Calculated properties

Within r2SCAN+U+rVV10, triclinic Ag2 Cl8 Mn1 Rb1 (space group P-1) is found to have an energy above hull (E_hull) of 54 meV atom⁻¹ and a density ρ of 3.34 g cm⁻³.

BaMo(AsO4)2 (space group P-3) was studied in r2SCAN+U, where its mean atoms-in-molecules (AIM) basin volume for Ba equals 25.0 Å³, its mean atoms-in-molecules (AIM) basin volume for Mo equals 10.5 Å³, its mean atoms-in-molecules (AIM) basin volume for As equals 7.8 Å³ and its mean atoms-in-molecules (AIM) basin volume for O equals 15.4 Å³.

monoclinic Ba1 Pt1 Sr2 (space group Cc) was studied in DFT (r2SCAN), where its atomic volume equals 45.1 A^3/atom.

tetragonal Ca2 Ni1 Zn7 (space group P-4m2) was studied in DFT (r2SCAN), where its mean atoms-in-molecules (AIM) basin volume for Ca equals 14.2 Å³, its mean atoms-in-molecules (AIM) basin volume for Ni equals 17.7 Å³ and its mean atoms-in-molecules (AIM) basin volume for Zn equals 18.9 Å³.